GaAlSb2 (space group P-4m2), Pt on Ga's site, an ordered alloy by DD-RSH-CAM (remark: a charge may not be stable) => minimum stable charge state -2 e
ordered In0.25Al0.75P (space group P-43m, cubic), tungsten-for-indium substitution (W_In), alloy with ordered site occupancies by hybrid DFT (HSE06) => minimum stable charge state -1 e
BiSbTe3 (space group P2/m, monoclinic), interstitial nickel atom (Ni_i), alloy with ordered site occupancies by hybrid DFT (HSE06) (remark: a lower state may be missing; a further charge may be stable; this method missed its lab check) => minimum stable charge state 0.00 e
rhombohedral yttrium oxide fluoride (space group R-3m, rhombohedral), selenium-for-oxygen substitution (Se_O) by DD-RSH-CAM (remark: a further charge may be stable; the carriers may be the host's own; a charge may not be stable) => minimum stable charge state -4 e
paratellurite (tellurium(IV) oxide), manganese-for-tellurium substitution (Mn_Te) by DD-RSH-CAM (remark: this method missed its lab check) => minimum stable charge state -2 e
gallium(III) phosphide, interstitial platinum atom (Pt_i) by DD-RSH-CAM (remark: a lower state may be missing; a further charge may be stable; this method missed its lab check) => minimum stable charge state 0.00 e
GeAsSe (space group Pnna, orthorhombic), interstitial boron atom (B_i) by r2SCAN+rVV10 with HSE06 band edges (remark: a lower state may be missing; a charge may not be stable; a further charge may be stable) => minimum stable charge state -3 e
diamond cubic Si (space group Fd-3m), Zn on Si's site by DD-RSH-CAM (remark: a charge may not be stable; a further charge may be stable) => minimum stable charge state -2 e
ordered Ga0.875Al0.125As (space group F-43m, cubic), interstitial boron atom (B_i), alloy with ordered site occupancies by DD-RSH-CAM (remark: a lower state may be missing; this method missed its lab check) => minimum stable charge state -1 e
ordered Ga0.75Al0.25P (space group P-43m, cubic), interstitial boron atom (B_i), alloy with ordered site occupancies by r2SCAN with HSE06 band edges (remark: a lower state may be missing; a further charge may be stable) => minimum stable charge state -1 e
alpha-aluminum trifluoride, sulfur-for-fluorine substitution (S_F) by r2SCAN with HSE06 band edges (remark: this method missed its lab check) => minimum stable charge state -1 e
silicon carbodiimide nitride (space group Aea2, orthorhombic), indium-for-carbon substitution (In_C) by DD-RSH-CAM (remark: a lower state may be missing; the carriers may be the host's own; a charge may not be stable; a further charge may be stable; this method missed its lab check) => minimum stable charge state -5 e
ordered ZnSe0.25S0.75 (space group P-43m, cubic), interstitial nitrogen atom (N_i), alloy with ordered site occupancies by DD-RSH-CAM (remark: a lower state may be missing; a charge may not be stable; a further charge may be stable; this method missed its lab check) => minimum stable charge state -3 e
ordered AlSb0.75As0.25 (space group P-43m, cubic), interstitial phosphorus atom (P_i), alloy with ordered site occupancies by hybrid DFT (HSE06) (remark: a lower state may be missing; a further charge may be stable; this method missed its lab check) => minimum stable charge state -1 e